Simulation summary

Compound & Case & Method & Remark & Solute-induced increase in specific grain boundary resistance [fΩ m²] & RA [fΩ m²] & Electron reflection coefficient R (mean) [%] & G/A (Landauer) [×10¹⁵ S/m²] \\
\hline
Ru at the Σ5 (210)[001] symmetric tilt grain boundary in fcc Cu & substituting for Cu, 7.0 solute atoms per nm² & LDA + Landauer transport & the same calculation in r2SCAN missed its lab check on pure metals' clean boundaries; what a magnetic solute adds depends strongly on the functional; the functionals differ on the solute's moment; may not be converged; its magnetic state is unsure & 0.62 & 0.757 & 46.8 & 0.6182 \\
Ni substituting for Al at the Σ9 (221)[1-10] symmetric tilt grain boundary in CsCl-type NiAl & 4.06 solute atoms per nm² & PBEsol + Landauer transport & the same calculation in r2SCAN missed its lab check on pure metals' clean boundaries; a lower structure may exist; may not be converged & 0.1 & 1.16 & 55.2 & 0.4766 \\
Ru solute at the Σ9 (221)[1-10] STGB in bcc Mo & substituting for Mo, 1.12 solute atoms per nm² & r2SCAN + Landauer transport & this method missed its lab check on pure metals' clean boundaries; may not be converged & -0.003 & 0.891 & 51.6 & 0.5790 \\
Mg at the (10-11)[1-210] symmetric tilt grain boundary in hcp Ru & substituting for Ru, 2.53 solute atoms per nm² & r2SCAN + Landauer transport & this method missed its lab check on pure metals' clean boundaries; may not be converged & 0.301 & 0.586 & 48.7 & 0.8320 \\